Calculated properties

Task: estimate the rev-vdW-DF2 result for an ordered monolayer of the carboxylic acid C5H10O2 (R-COOH → RCOO* + H*, R = butyl, H* on a surface anion) on bare tetragonal SrTiO3(001), SrO-ended (3.3 molecules per nm², 1 per cell) (remark: not checked against measurements).
Answer: energy change per molecule on reaction of the gas with the uncoated surface (negative if energy is released) -2.48 eV and area-normalised energy of reaction between the uncoated substrate and the vapour (negative when exothermic) -8.2 eV/nm²

Task: estimate the r2SCAN result for a Zn atom (bonded to 5 O; 3.26 Å from the defect) at an O vacancy with one H 2.3 Å away (charge +1; as H on metal; the missing O was bonded to 1 In, 1 Ga and 2 Zn; the metals nearest to the vacant site are Ga at 2.0 Å, Zn at 2.2 Å, Zn at 2.4 Å, In at 3.0 Å and Ga at 3.1 Å) in InGaZnO<sub>4</sub> in the amorphous phase (remark: such values missed their lab check; a learned potential made the glass).
Answer: ⁶⁷Zn quadrupolar coupling constant C_Q 16.1 MHz and quadrupolar asymmetry parameter η<sub>Q</sub> 0.53

Q: What does r2SCAN with semicore states give for an In atom (bonded to 5 O at 2.01 to 2.19 Å) in amorphous InGaZnO_x (In/Ga/Zn molar ratio 4/1/1) (defect-free, quenched sample 7) (remark: such values missed their lab check, which had only other elements; a learned potential made the glass)?
A: The nuclear quadrupole interaction constant C_Q(¹¹⁵In) is 327 MHz.

Q: What does harmonic transition-state theory on rev-vdW-DF2 give for the reaction Ru(dmbd)(CO)3* → Ru(dmbd)(CO)2* + CO* on Al-terminated RuAl(100) precovered with 22.3 Ru per nm² (1.61 nm² cell, dmbd: 2,3-dimethylbutadiene) (remark: this method missed its lab check on clean surfaces' barriers; the search may have missed a lower arrangement of the layer; may be too fast, as any rise to the separated fragments isn't counted)?
A: The log10 of the fraction of gas-phase collisions with the surface that lead to reaction at 300 °C is 0.0.

Task: estimate the RPBE//r2SCAN+rVV10 result for the reaction SiCl2* → SiCl* + Cl* (decomposition of an adsorbed fragment; the group's Cl moves to a surface Si atom that is two bonds from its site) bridging the two atoms of one dimer (Si and Si) on otherwise clean Si<sub>0.5</sub>Ge<sub>0.5</sub>(001)-(2×1) strained to the Si lattice constant (−2.0%) (2.36 nm² cell) (remark: not checked against measurements; one random arrangement of the alloy).
Answer: reaction energy ΔE 0.01 eV and reaction energy to the product, at the best site found -0.13 eV

Task: estimate the RPBE//r2SCAN+rVV10 result for the reaction O-InMe(dmp)* + H2O → O-In(OH)(dmp)* + CH4 (co-reactant's ligand exchange; following O-H* + InMe2(dmp) → O-InMe(dmp)* + CH4; the grafted In is bonded to one O and one OH of the surface; dmp = 3-dimethylaminopropyl) on OH-covered wurtzite ZnO(0001) with 5.6 bridging OH groups per nm² (1.08 nm² cell) (remark: not checked against measurements; other bonds change too; the polar slab has an unscreened field; the reference surface relaxed to a lower form).
Answer: E(separated products) − E(separated reactants) -1.21 eV, E<sub>rxn</sub> with the gaseous product still adsorbed, relative to the separated reactants -0.67 eV and E<sub>des</sub> of the gaseous product -0.54 eV

Task: estimate the ωB97M-V/SMD//B3LYP-D4 result for the second transition state in the aqueous cleavage of the Si-Si bond of SiH-Si under the dimer of a nine-atom cage cut from Si(100) and capped with H (a cluster model of silicon) by HF2⁻ (3 further explicit waters, etchant at 1 mol/L, associative path; at this point: Si-Si breaks and H transfer).
Answer: Wiberg bond order (WBO) of the silicon–silicon bond to the leaving group 0.30, partial charge on the central Si from IAO population analysis 0.60 e and intrinsic atomic orbital (IAO) charge of the departing silicon -0.23 e

Task: estimate the rev-vdW-DF2 result for SiCl<sub>4</sub> adsorbed at 4.0 N(CH<sub>3</sub>)<sub>2</sub> nm⁻² precoverage on the Si-terminated tetragonal MoSi<sub>2</sub>(112) surface (1.24 nm² cell) (remark: this method missed its lab check on clean surfaces).
Answer: chemisorption or physisorption energy (negative if bound) -0.37 eV and shift in adsorption energy vs. the clean surface (positive if weaker) 0.04 eV

Task: estimate the RPBE//rev-vdW-DF2 result for the reaction CH3OH* + F* → CH3O* + HF* on Ir(100) (remark: a lower minimum lies just before the saddle; the top lies below the separated reactants or products).
Answer: transition-state energy relative to the separately adsorbed reactants -0.14 eV

Q: What does r2SCAN+rVV10 give for an α-In<sub>2</sub>Se<sub>3</sub>-type Al<sub>2</sub>O<sub>3</sub> monolayer (in a form with sixfold metals and the middle anion off-centre, on its own relaxed lattice) (remark: not checked against measurements)?
A: The total-energy difference E − E(polar) is -59.35 meV per 5-atom cell.

Task: estimate the r2SCAN+rVV10 result for initially pristine α-MoO<sub>3</sub>(010) with HCl adsorbed at 10.8 nm⁻² (1.29 nm² cell) (remark: a rebuilt layer, which a real surface needn't reach; the slab may be too thin).
Answer: surface-modification-induced change in vacuum level relative to the electrostatic potential at the slab center -0.58 eV

Q: What does r2SCAN+rVV10 give for the band of the bend of NH bonded to Hf and Si (one mode per cell) at the reacting site after the step N-H* + Hf(NEtMe)4 → N-Hf(NEtMe)3* + HNEtMe on β-phase Si<sub>3</sub>N<sub>4</sub> (0001) surface with areal densities of 6.0 NH<sub>2</sub>/nm² and 6.0 NH/nm² (1.5 nm² cell) (remark: the product may have lower forms)?
A: The share of the assigned vibration in the band is 54 %.

Task: estimate the r2SCAN on HSE06 geometries result for a substitutional ruthenium impurity at the gallium site (Ru<sub>Ga</sub>) in hexagonal GaN (charge -1, spin 2, about Cs symmetry, nucleus: Ru with 4 N at 2.13 to 2.16 Å, part of the defect and with the most spin) (remark: not checked against measurements; the ground state is unsure).
Answer: C<sub>Q</sub>(¹⁰¹Ru) 212 MHz

Q: What does TASK on r2SCAN geometries give for Zr_Ti-doped TiO<sub>2</sub> anatase (I41/amd) at 6.25% Ti-site occupancy (1.8×10^21 cm^-3) (periodic array of neutral dopants, at the undoped r2SCAN lattice, no spin-orbit coupling) (remark: not checked against measurements)?
A: The calculated bandgap of the undoped material is 2.994 eV and the calculated E<sub>LUMO</sub> − E<sub>HOMO</sub> of the doped cell over the sampled k-points is 3.026 eV.

Task: estimate the harmonic transition-state theory on r2SCAN+rVV10//rev-vdW-DF2 result for *HCOOH → *COOH + *H on Ru(0001) predosed with fluorine to 11.8 atoms nm⁻² (1.02 nm² cell) (remark: the same calculation in rev-vdW-DF2 missed its lab check on clean surfaces' barriers; any barrier to entering the layer is left out).
Answer: common logarithm of the reaction probability per surface collision from the gas phase at 300 °C, layer blocking not included -4.5

Q: What does LAK on r2SCAN geometries give for a Ga atom (bonded to 4 O; 3.65 Å from the defect) at interstitial H (charge -1; as H on metal; nearest metals Ga at 1.5 Å, Zn at 2.4 Å, Ga at 2.5 Å, Ga at 2.9 Å and Ga at 3.3 Å) in a-GaZnO (Ga:Zn = 2:1) (remark: such values missed their lab check; a learned potential made the glass; usually not the lowest form at this charge)?
A: The ⁷¹Ga quadrupole coupling constant (C_Q) is 13.8 MHz.